Simulation summary

Task: estimate the r2SCAN+rVV10 result for the (24-1) surface of Sr3Si2As4 (C2/c).
Answer: specific surface energy 0.7 J/m^2

Task: estimate the r2SCAN+rVV10 result for the Y₂BiO₂ (101) surface (I4/mmm, no. 139).
Answer: specific surface energy 1.0 J/m^2

Task: estimate the r2SCAN result for the Bi₃Al₅O₁₂ (110) surface (Ia3̄d, no. 230).
Answer: specific surface energy 1.4 J/m^2

Task: estimate the r2SCAN result for the Nb₃Co₃C (100) surface (Fd3̄m, no. 227).
Answer: specific surface energy 2.8 J/m^2

Q: What does r2SCAN give for the CsNd₂CuSe₄ (130) surface (Cmcm, no. 63) (remark: may be polar)?
A: The specific surface energy is 0.7 J/m^2.

Q: What does r2SCAN+rVV10 give for the (010) face of dimorphite (As₄S₃)?
A: The specific surface energy is 0.1 J/m^2.

Q: What does r2SCAN+rVV10 give for the (102) surface of YB2C2 (P4/mbm)?
A: The specific surface energy is 2.1 J/m^2.

Task: estimate the r2SCAN result for the (100) surface of La12Ni6Ga (Im-3) (no spin).
Answer: specific surface energy 0.8 J/m^2

Q: What does r2SCAN give for the MgCu₃ (001) surface (Pmmn, no. 59)?
A: The specific surface energy is 1.2 J/m^2.

Task: estimate the r2SCAN result for the (001) surface of Ti2PtN (Cmcm).
Answer: specific surface energy 1.8 J/m^2

Task: estimate the r2SCAN+D4 result for the AuGeTe (010) surface (Pmn2₁, no. 31).
Answer: specific surface energy 0.2 J/m^2

Q: What does r2SCAN give for the MgZn₄S₅ (112̄1) surface (P3m1, no. 156)?
A: The specific surface energy is 0.6 J/m^2.

Task: estimate the r2SCAN result for the (201) surface of Mg15SnTe8S8 (C2).
Answer: specific surface energy 0.5 J/m^2

Q: What does r2SCAN give for the Ni₈ZnSi₂ (121) surface (Immm, no. 71) (treated as non-magnetic)?
A: The specific surface energy is 2.2 J/m^2.

Q: What does r2SCAN+rVV10 give for the Hg₇PtIn₃₂Se₂₄ (100) surface (P1, no. 1)?
A: The specific surface energy is 0.5 J/m^2.

Task: estimate the r2SCAN result for the Hf₃TaRu₄ (001) surface (P4/mmm, no. 123).
Answer: specific surface energy 2.7 J/m^2

Q: What does r2SCAN+rVV10 give for the CaPbTe₂ (001) surface (I4₁/amd, no. 141)?
A: The specific surface energy is 0.4 J/m^2.

Task: estimate the r2SCAN result for the ErPt₇ (211) surface (Fm3̄m, no. 225).
Answer: specific surface energy 1.8 J/m^2

Task: estimate the r2SCAN+D4 result for the Nd₃GaC₃ (210) surface (Pmma, no. 51).
Answer: specific surface energy 1.0 J/m^2

Task: estimate the r2SCAN result for the Zr₃PbC (100) surface (Pnma, no. 62).
Answer: specific surface energy 1.7 J/m^2

Task: estimate the r2SCAN result for the (11-21) surface of Zr6O2N (P-31m).
Answer: specific surface energy 1.7 J/m^2

Task: estimate the r2SCAN result for the (100) surface of antiperovskite Mn3RhN (Pm-3m).
Answer: specific surface energy 1.6 J/m^2

Q: What does r2SCAN+rVV10 give for the HfTi₂O (021) surface (Cmmm, no. 65)?
A: The specific surface energy is 2.4 J/m^2.

Task: estimate the r2SCAN result for the Ti₃Mn₂Rh (202̄1) surface (P3̄m1, no. 164).
Answer: specific surface energy 2.2 J/m^2